r2SCAN+rVV10 predicts that the (110) surface of Ba3Au (Cmcm) (4.2 Å film) has a surface energy σ of 0.5 J/m².